Computed values

When the aqueous cleavage of the Si-N bond of SiCl(OH)2-NHSiH3 (a cluster model of nitride with leftover Cl) by two HF (3 additional explicit water molecules, 1 M preassociated etchant, associative pathway) is calculated with LC-ωPBE-D3(BJ)/SMD//B3LYP-D4 (remark: this method missed its lab check), the G$_{rel}$ of the product complex (25 °C, reference: infinitely separated reactants) is -57.7 kJ mol⁻¹.

We ran ωB97M-V/SMD//B3LYP-D4 on the aqueous SiF$_3$-OSi(OH)$_3$ + HF$_2$⁻ reaction (Si–O cleavage, SiO$_2$ cluster model) (no added explicit water, 1 mol L⁻¹ etchant, associative reaction path) (remark: this method missed its lab check; with so few waters the separated reactants lie too high, so the etchant seems too reactive) and found that its G$_{rel}$ of the product complex (25 °C, reference: infinitely separated reactants) is -53.8 kJ mol⁻¹.

We ran LC-ωPBE-D3(BJ)/SMD//B3LYP-D4 on the aqueous Si(OH)$_2$F-GeH$_3$ + OH⁻ reaction (Si–Ge cleavage, SiGe cluster model) (with 3 extra explicit water molecules and 1 M etchant, via an associative route) (remark: this method missed its lab check) and found that its G$_{rel}$ of the product complex (25 °C, reference: infinitely separated reactants) is -108.9 kJ mol⁻¹.

When the aqueous SiF$_3$-Ge(SiH$_3$)$_3$ + OH⁻ reaction (Si–Ge cleavage, SiGe cluster model) (with 3 extra explicit water molecules and 1 M etchant, via an associative route) is calculated with r²SCAN-D4/SMD//B3LYP-D4 (remark: this method missed its lab check), the G$_{rel}$ of the product complex (25 °C, reference: infinitely separated reactants) is -148.5 kJ mol⁻¹.

When hydrolysis of the B-O bond in B(OH)$_2$-OSi(OH)$_3$ (a borosilicate glass cluster model) by water in aqueous solution (microsolvated by 6 additional waters, in pure water, associative channel) is calculated with PBE0-D3(BJ)/SMD//B3LYP-D4 (remark: this method missed its lab check), the G$_{rel}$ of the product complex (25 °C, reference: infinitely separated reactants) is -0.2 kJ mol⁻¹.

We ran ωB97M-V/SMD//B3LYP-D4 on Hf-O bond breaking in the cluster Hf(OH)$_3$-OY(OH)$_2$(H$_2$O), modelling doped or mixed HfO$_2$, by H$_2$O$_2$ in aqueous solution, the O-O bond of H$_2$O$_2$ kept intact (3 additional explicit water molecules, 1 M etchant, pathway in which the metal first binds the incoming group) (remark: this method missed its lab check; includes the metal's uptake of water; the metal may hold too few waters; forms with a further bridge, which can be much lower, were left out) and found that its G$_{rel}$ of the product complex (25 °C, reference: infinitely separated reactants) is -102.9 kJ mol⁻¹.

We ran ωB97M-V/C-PCM//B3LYP-D4 on the aqueous cleavage of the Si-N bond of Si(NH2)3-NH2 (a cluster model of silicon nitride) by F⁻ (2 further explicit waters, etchant at 1 mol/L, associative path) (remark: this method missed its lab check) and found that its G$_{rel}$ of the product complex (25 °C, reference: infinitely separated reactants) is -1.8 kJ mol⁻¹.

When the aqueous oxidation of the Ga-P bond of Ga(OH)2(H2O)-PH2 (a cluster model of GaP) by H2O2 (no further explicit waters, etchant at 1 mol/L, multistep oxidation) is calculated with r²SCAN-D4/SMD//B3LYP-D4 (remark: this method missed its lab check; includes the metal's uptake of water; the metal may hold too few waters), the G$_{rel}$ of the product complex (25 °C, reference: infinitely separated reactants) is -352.9 kJ mol⁻¹.

When the Ge-Ge bond-breaking step in germanium etching by aqueous F⁻ (cluster model Ge(GeH$_3$)(OH)$_2$-GeH$_3$) (1 additional explicit water molecule(s), etchant 1 mol/L, associative pathway) is calculated with ωB97M-V/C-PCM//B3LYP-D4 (remark: this method missed its lab check; with so few waters the separated reactants lie too high, so the etchant seems too reactive), the G$_{rel}$ of the product complex (25 °C, reference: infinitely separated reactants) is -14.9 kJ mol⁻¹.

When the acid-assisted hydrolytic rupture of the Si–Cl bond in Si(SiH$_3$)$_3$–Cl (a cluster mimicking halogen-etched silicon) by the H$_3$O⁺ ion in aqueous media (microsolvated with 1 extra H2O, 1 mol·L⁻¹ etchant, adduct-free direct route) is calculated with ωB97M-V/SMD//B3LYP-D4 (remark: this method missed its lab check; a structure keeps a stray imaginary mode; with so few waters the separated reactants lie too high, so the etchant seems too reactive), the G$_{rel}$ of the product complex (25 °C, reference: infinitely separated reactants) is 78.5 kJ mol⁻¹.

When the aqueous cleavage of the Si-N bond of Si(OH)3-NHSi(NH2)3 (a cluster model of silicon nitride) by HF with H3O⁺ (3 further explicit waters, etchant at 1 mol/L, its parts already together, associative path) is calculated with LC-ωPBE-D3(BJ)/SMD//B3LYP-D4 (remark: this method missed its lab check), the G$_{rel}$ of the product complex (25 °C, reference: infinitely separated reactants) is -80.5 kJ mol⁻¹.

We ran ωB97M-V/SMD//B3LYP-D4 on the Si-N cleavage reaction in the SiN_x wet etch by aqueous H$_3$PO$_4$ (model cluster SiF$_3$-N(SiH$_3$)$_2$) (1 additional explicit water molecule(s), etchant 1 mol/L, associative pathway) (remark: this method missed its lab check) and found that its G$_{rel}$ of the product complex (25 °C, reference: infinitely separated reactants) is -18.4 kJ mol⁻¹.

When the aqueous YF$_2$(H$_2$O)-OY(OH)$_2$(H$_2$O) + HF$_2$⁻ reaction (Y–O cleavage, Y$_2$O$_3$ cluster model) (3 additional explicit water molecules, 1 M etchant, pathway in which the metal first binds the incoming group) is calculated with LC-ωPBE-D3(BJ)/SMD//B3LYP-D4 (remark: this method missed its lab check; includes the metal's uptake of water; the metal may hold too few waters; forms with a further bridge, which can be much lower, were left out), the G$_{rel}$ of the product complex (25 °C, reference: infinitely separated reactants) is -106.0 kJ mol⁻¹.

When the breaking of the Ga-Sb bond in a cluster model of GaSb, Ga(OH)$_2$(H$_2$O)-SbH$_2$, on reaction with HBr in the aqueous phase (microsolvated by 3 additional H2O, c(preassociated etchant) = 1 mol/L, entering ligand first adds to the metal center) is calculated with PBE0-D3(BJ)/SMD//B3LYP-D4 (remark: this method missed its lab check; includes the metal's uptake of water; the metal may hold too few waters), the G$_{rel}$ of the product complex (25 °C, reference: infinitely separated reactants) is -19.1 kJ mol⁻¹.

We ran PBE0-D3(BJ)/SMD//B3LYP-D4 on Si-O scission by HF(aq) + H$_3$O⁺(aq) in SiF$_3$-OTi(OH)$_3$ (Ti silicate cluster) (3 additional explicit water molecules, 1 M preassociated etchant, associative pathway) (remark: this method missed its lab check; includes the metal's uptake of water; the metal may hold too few waters; forms with a further bridge, which can be much lower, were left out) and found that its G$_{rel}$ of the product complex (25 °C, reference: infinitely separated reactants) is -4.3 kJ mol⁻¹.

When F⁻/NH$_4$⁺ attack on the Si–N bond of Si(OSiH$_3$)(NH$_2$)$_2$–NHSiH$_3$ (SiON cluster model) in water (3 additional explicit water molecules, 1 M preassociated etchant, associative pathway) is calculated with PBE0-D3(BJ)/SMD//B3LYP-D4 (remark: this method missed its lab check), the G$_{rel}$ of the product complex (25 °C, reference: infinitely separated reactants) is -34.5 kJ mol⁻¹.

We ran ωB97M-V/SMD//B3LYP-D4 on the splitting of the germanium model compound Ge(GeH$_3$)(OH)$_2$-GeH$_3$ at the Ge-Ge bond by the HF$_2$⁻ anion in water (with 4 extra explicit water molecules and 1 M etchant, via an associative route) (remark: this method missed its lab check) and found that its G$_{rel}$ of the product complex (25 °C, reference: infinitely separated reactants) is 10.0 kJ mol⁻¹.

When Si–O bond breaking by H2O in the presence of assisting H$_3$PO$_4$ in aqueous solution for Si(C$_3$H$_7$)(OH)$_2$–OSiH$_3$, a cluster model of a low-k film or silane monolayer (with 3 extra explicit water molecules and 1 M etchant, via an associative route) is calculated with ωB97M-V/C-PCM//B3LYP-D4 (remark: this method missed its lab check), the G$_{rel}$ of the product complex (25 °C, reference: infinitely separated reactants) is 28.9 kJ mol⁻¹.

When the aqueous cleavage of the B-N bond of B(NH2)2-NHB(NH2)2 (a cluster model of boron nitride) by HF2⁻ (3 further explicit waters, etchant at 1 mol/L, associative path) is calculated with ωB97M-V/SMD//B3LYP-D4 (remark: this method missed its lab check), the G$_{rel}$ of the product complex (25 °C, reference: infinitely separated reactants) is -12.9 kJ mol⁻¹.

When the aqueous cleavage of the Si-O bond of Si(OH)3-OAl(OH)2(H2O) (a cluster model of a silicate of Al) by acid hydrolysis with H3O⁺ (3 further explicit waters, etchant at 1 mol/L, associative path) is calculated with r²SCAN-D4/SMD//B3LYP-D4 (remark: this method missed its lab check; includes the metal's uptake of water; the metal may hold too few waters; forms with a further bridge, which can be much lower, were left out), the G$_{rel}$ of the product complex (25 °C, reference: infinitely separated reactants) is -5.3 kJ mol⁻¹.

We ran ωB97M-V/C-PCM//B3LYP-D4 on the cleavage of the Si-N bond in SiH(OH)$_2$-NHSiH$_3$ (Si3N4 cluster model) by aqueous F⁻ in the presence of NH$_4$⁺ (3 additional explicit water molecules, 1 M preassociated etchant, associative pathway) (remark: this method missed its lab check) and found that its G$_{rel}$ of the product complex (25 °C, reference: infinitely separated reactants) is -3.9 kJ mol⁻¹.

When the aqueous SiH$_2$(GeH$_3$)-GeH$_3$ + OH⁻ reaction (Si–Ge cleavage, SiGe cluster model) (with 2 extra explicit water molecules and 1 M etchant, via an associative route) is calculated with LC-ωPBE-D3(BJ)/SMD//B3LYP-D4 (remark: this method missed its lab check), the G$_{rel}$ of the product complex (25 °C, reference: infinitely separated reactants) is -54.4 kJ mol⁻¹.

When the splitting of the Si(OH)F-Si bond by NH$_2$O⁻ at a (100)-type edge atom of a water-solvated ten-atom silicon cage with dangling bonds saturated by hydrogen (with 3 extra explicit water molecules and 1 M etchant, via an associative route) is calculated with PBE0-D3(BJ)/SMD//B3LYP-D4 (remark: this method missed its lab check), the G$_{rel}$ of the product complex (25 °C, reference: infinitely separated reactants) is -86.2 kJ mol⁻¹.

We ran ωB97M-V/SMD//B3LYP-D4 on the Si–C bond-breaking reaction of SiF$_3$-C(SiH$_3$)$_3$ (a cluster modeling SiC or SiCO) with F⁻ in water (with 3 extra explicit water molecules and 1 M etchant, via an associative route) (remark: this method missed its lab check) and found that its G$_{rel}$ of the product complex (25 °C, reference: infinitely separated reactants) is -102.5 kJ mol⁻¹.

When the aqueous Si(GeH$_3$)(OH)$_2$-GeH$_3$ + HF$_2$⁻ reaction (Si–Ge cleavage, SiGe cluster model) (with 4 extra explicit water molecules and 1 M etchant, via an associative route) is calculated with ωB97M-V/C-PCM//B3LYP-D4 (remark: this method missed its lab check), the G$_{rel}$ of the product complex (25 °C, reference: infinitely separated reactants) is -84.1 kJ mol⁻¹.

We ran DLPNO-CCSD(T)/CBS//B3LYP-D4 plus ωB97M-V/SMD solvation on Si-Si scission by OH⁻(aq) (Si model cluster: Si(SiH$_3$)$_2$(OH)-SiH$_3$) (no added explicit water, 1 mol L⁻¹ etchant, associative reaction path) (remark: this method missed its lab check; with so few waters the separated reactants lie too high, so the etchant seems too reactive) and found that its G$_{rel}$ of the product complex (25 °C, reference: infinitely separated reactants) is -121.7 kJ mol⁻¹.

We ran LC-ωPBE-D3(BJ)/SMD//B3LYP-D4 on the aqueous cleavage of the V-O bond of VO(OH)2-OVO(OH)2 (a cluster model of V2O5) by OH⁻ (3 further explicit waters, etchant at 1 mol/L, hydrolysis) (remark: this method missed its lab check; includes the metal's uptake of water; the metal may hold too few waters; forms with a further bridge, which can be much lower, were left out) and found that its G$_{rel}$ of the product complex (25 °C, reference: infinitely separated reactants) is -37.1 kJ mol⁻¹.

We ran ωB97M-V/SMD//B3LYP-D4 on the wet-etch step in which aqueous HF$_2$⁻ breaks the In-O bond of In(OH)$_2$(H$_2$O)-OZn(OH)(H$_2$O)$_2$ (cluster model of an IGZO- or ITO-type oxide of In, Ga, Zn or Sn) (3 additional explicit water molecules, 1 M etchant, pathway in which the metal first binds the incoming group) (remark: this method missed its lab check; includes the metal's uptake of water; the metal may hold too few waters; forms with a further bridge, which can be much lower, were left out) and found that its G$_{rel}$ of the product complex (25 °C, reference: infinitely separated reactants) is -30.5 kJ mol⁻¹.

When the Si-C bond-breaking step in wet etching of low-k SiCOH (modeled by the Si(OH)$_2$F-CH$_3$ cluster) by aqueous NH$_2$O⁻ (with 3 extra explicit water molecules and 1 M etchant, via an associative route) is calculated with r²SCAN-D4/SMD//B3LYP-D4 (remark: this method missed its lab check), the G$_{rel}$ of the product complex (25 °C, reference: infinitely separated reactants) is -109.6 kJ mol⁻¹.

We ran LC-ωPBE-D3(BJ)/SMD//B3LYP-D4 on the aqueous cleavage of the Si-O bond of Si(SiH3)3-OH (a cluster model of silicon) by F⁻ (with 3 extra explicit water molecules and 1 M etchant, via an associative route) (remark: this method missed its lab check) and found that its G$_{rel}$ of the product complex (25 °C, reference: infinitely separated reactants) is 91.6 kJ mol⁻¹.

When the aqueous oxidation of the Ge-Si bond of Ge(SiH3)3-SiH3 (a cluster model of SiGe) by H2O2 with NH3 (3 further explicit waters, etchant at 1 mol/L, its parts already together, multistep oxidation) is calculated with ωB97M-V/C-PCM//B3LYP-D4 (remark: this method missed its lab check), the G$_{rel}$ of the product complex (25 °C, reference: infinitely separated reactants) is -360.7 kJ mol⁻¹.

We ran DLPNO-CCSD(T)/CBS//B3LYP-D4 plus ωB97M-V/SMD solvation on wet-etch cleavage of the Si-C bond of SiF$_3$-CH$_2$NH$_2$ by OH⁻ in water (cluster stand-in for an as-deposited or plasma-exposed low-k film) (with 3 extra explicit water molecules and 1 M etchant, via an associative route) (remark: this method missed its lab check) and found that its G$_{rel}$ of the product complex (25 °C, reference: infinitely separated reactants) is -173.4 kJ mol⁻¹.